Simulation summary

1. amorphous ternary oxide containing indium and zinc in a mole ratio of 1 to 3, In atom (bonded to 6 O; to 5 O without the defect; 2.43 Å from the defect) at an O vacancy (charge +2; the missing O was bonded to 2 In and 1 Zn; nearest metals In at 2.4 Å, In at 2.4 Å, Zn at 2.7 Å, Zn at 3.0 Å and Zn at 3.4 Å): HSE06 on r2SCAN geometries (remark: such values missed their lab check, which had only other elements; a learned potential made the glass) C_Q(¹¹⁵In) 228 MHz
2. amorphous ternary oxide containing indium and zinc in a mole ratio of 2 to 1, In atom (bonded to 6 O; 2.56 Å from the defect) at interstitial H (charge +1; as a hydroxyl; nearest metals Zn at 2.3 Å, In at 2.6 Å, In at 2.7 Å, In at 2.8 Å and In at 3.0 Å): DFT-r2SCAN (remark: such values missed their lab check, which had only other elements; a learned potential made the glass; the sign means little, as η is near 1) C_Q(¹¹⁵In) -214 MHz, ηQ 0.90
3. non-crystalline In–Ga–Zn oxide with [In]:[Ga]:[Zn] = 1:2:1, In atom (bonded to 4 O; to 6 O without the defect; 3.44 Å from the defect) at an O vacancy (charge +2; the missing O was bonded to 1 In and 2 Ga; nearest metals Ga at 2.1 Å, Ga at 2.3 Å, In at 3.2 Å, In at 3.4 Å and Ga at 3.5 Å): HSE06 on r2SCAN geometries (remark: such values missed their lab check, which had only other elements; a learned potential made the glass; the structure isn't a minimum in HSE06; includes a lasting rearrangement of the glass) C_Q(¹¹⁵In) -252 MHz
4. amorphous ternary oxide containing indium and gallium in a mole ratio of 1 to 1, In atom (bonded to 6 O; 2.65 Å from the defect) at an O vacancy holding one H (charge -1; as H on metal; the missing O was bonded to 3 In and 1 Ga; nearest metals Ga at 1.9 Å, In at 2.4 Å, In at 2.6 Å, In at 2.7 Å and In at 3.1 Å): HSE06 on r2SCAN geometries (remark: such values missed their lab check, which had only other elements; a learned potential made the glass; it may ionize in a larger cell; metals trap two of the electrons, and in HSE06 such forms are almost never as stable as charge +1; includes a lasting rearrangement of the glass) C_Q(¹¹⁵In) -195 MHz
5. non-crystalline In–Ga–Zn oxide with [In]:[Ga]:[Zn] = 1:4:1, In atom (bonded to 6 O at 2.10 to 2.32 Å), defect-free, melt-quenched sample 4: r2SCAN with semicore states (remark: such values missed their lab check, which had only other elements; a learned potential made the glass) C_Q(¹¹⁵In) 164 MHz
6. amorphous ternary oxide containing indium and gallium in a mole ratio of 2 to 1, In atom (bonded to 6 O; 3.67 Å from the defect) (the lower in coupling of 2 such) at an O vacancy (charge 0; the missing O was bonded to 2 In and 1 Ga; nearest metals In at 1.6 Å, Ga at 1.7 Å, In at 2.6 Å, In at 3.3 Å and In at 3.6 Å): LAK on r2SCAN geometries (remark: such values missed their lab check, which had only other elements; a learned potential made the glass; the sign means little, as η is near 1) C_Q(¹¹⁵In) 211 MHz
7. amorphous In-Ga-Zn oxide (In:Ga:Zn = 2:1:3), In atom (bonded to 6 O; 3.94 Å from the defect) at interstitial H (charge -1; as H on metal; nearest metals Zn at 1.7 Å, Zn at 1.8 Å, Zn at 1.9 Å, Ga at 3.5 Å and In at 3.5 Å): LAK on r2SCAN geometries (remark: such values missed their lab check, which had only other elements; a learned potential made the glass; usually not the lowest form at this charge; includes a lasting rearrangement of the glass) C_Q(¹¹⁵In) 171 MHz
8. non-crystalline In–Ga–Zn oxide with [In]:[Ga]:[Zn] = 3:1:1, In atom (bonded to 6 O; 3.78 Å from the defect) at an O vacancy (charge +2; the missing O was bonded to 2 In and 1 Ga; nearest metals Ga at 2.1 Å, In at 2.2 Å, In at 2.3 Å, In at 3.2 Å and Zn at 3.3 Å): HSE06 on r2SCAN geometries (remark: such values missed their lab check, which had only other elements; a learned potential made the glass; includes a lasting rearrangement of the glass; the sign means little, as η is near 1) C_Q(¹¹⁵In) 107 MHz